formula; system; method; remark; result
non-crystalline HfO₂ with 6.7 surface OH groups per square nanometer; "tetrakis(dimethylamido)hafnium adsorbed on a full inhibitor layer of imidazole (bound by imidazole + OH* → C3H3N2* + H2O; 3.3 per nm²), in-plane cell area 1.19 nm²"; r2SCAN+rVV10; "not checked against measurements; one patch of a glass that a learned potential made"; adsorption energy of the intact molecule, negative when bound -1.43 eV
bare W(110); "reaction HfCl4 → HfCl3* + Cl* at a full inhibitor layer of phenylphosphonic acid (bound by PhPO3H2 → PC6H6O3* + ½ H2; 2.0 per nm²), 1.48 nm² cell, gas at 10 Pa"; transition-state theory on optB88-vdW//r2SCAN+rVV10; "not checked against measurements; with estimated vibrations"; log10(k/s⁻¹) from the adsorbed state at 250 °C 5.3
Ru(101̄0) (clean surface); "reaction Hf(NMe2)4 → C8H23HfN4* + H* (by C-H scission; Hf(NMe2)4 = tetrakis(dimethylamido)hafnium) at a full inhibitor layer of aniline (bound by aniline → C6H6N* + ½ H2; 3.3 per nm²), less one molecule per cell,, surface cell area 0.92 nm², p = 10 Pa"; transition-state theory on rev-vdW-DF2//r2SCAN+rVV10; "not checked against measurements; its electronic state is in doubt; r2SCAN+rVV10's magnetism here may be an artefact; with estimated vibrations"; "log10(k_rev/s⁻¹) at 250 °C 6.0; log10 of the reaction probability per impingement at T = 250 °C -7.4"
bare Cu(111); "reaction Ru(EtCp)2 → C14H17Ru* + H* (by C-H scission; Ru(EtCp)2 = bis(ethylcyclopentadienyl)ruthenium) at a full inhibitor layer of butyltrihydroxysilane (bound by Si(nBu)(OH)3 → SiC4H11O3* + ½ H2; 5.4 per nm²), less one molecule per cell,, 1.48 nm² cell, gas at 10 Pa"; transition-state theory on rev-vdW-DF2//r2SCAN+rVV10; "not checked against measurements; a higher saddle may lie on the way; an unconfirmed saddle; the inhibitors move aside, over an unknown barrier; the reference layer relaxed to a lower form; with estimated vibrations"; "Arrhenius activation energy for reaction from the adsorbed state (250 °C) 2.96 eV; log10(k/s⁻¹) from the adsorbed state at 250 °C -14.6; log10(k_rev/s⁻¹) at 250 °C 11.5; log10 of the reaction probability per impingement at T = 250 °C -29.3"
clean TiN (100) facet; "MoCl5 adsorbed on a full inhibitor layer of p-toluidine (bound by toluidine → C7H8N* + ½ H2; 5.6 per nm²), surface cell area 1.78 nm², p = 10 Pa"; transition-state theory on rev-vdW-DF2//r2SCAN+rVV10; "not checked against measurements; the adsorbed precursor is ionized, so this holds only at about one per cell; with estimated vibrations"; base-10 logarithm of the equilibrium fractional coverage of the intact adsorbate at 400 °C, without reactions -6.3
amorphous SiO2 with 4.1 OH per nm²; "reaction O-H* + AlH3(NMe3) → O-AlH2(NMe3)* + H2 (AlH3(NMe3) = trihydrido(trimethylamine)aluminium) at a full inhibitor layer of (dimethylamino)trimethylsilane (bound by SiMe3(NMe2) + H* → SiC3H9* + C2H7N; 2.8 per nm²), 1.45 nm² cell, gas at 10 Pa"; transition-state theory on ωB97M-V//r2SCAN+rVV10; "not checked against measurements; one patch of a glass that a learned potential made; the slab has a lower form; with estimated vibrations"; "log10(net TOF / s⁻¹) at 150 °C, without competing reactions -9.7; log10(net TOF / s⁻¹) at 250 °C, without competing reactions -8.0; log10(net TOF / s⁻¹) at 350 °C, without competing reactions -6.8"